First-principles data

Within transition-state theory on r2SCAN+rVV10 (no better than guessing on published processes), the initial uptake of GeCl4 with no inhibitor on bare Si(100), with buckled dimers (p(2×2)) versus amorphous Si3N4 with 4.3 NH2 and 4.3 NH per nm² (precursor partial pressure 10 Pa) (remark: this method missed its lab check on sticking probabilities; first steps on ideal surfaces, not a film's selectivity; one patch of a glass that a learned potential made; the slab has a lower form; this approach missed its lab check on selectivity; uptake on bare Si may be too low) is found to have a log10 S at 400 °C (S being the uptake rate on bare Si divided by that on Si$_{3}$N$_{4}$) of 1.3, a log10 S at 500 °C (S being the uptake rate on bare Si divided by that on Si$_{3}$N$_{4}$) of 1.3 and a log10 S at 600 °C (S being the uptake rate on bare Si divided by that on Si$_{3}$N$_{4}$) of 1.4.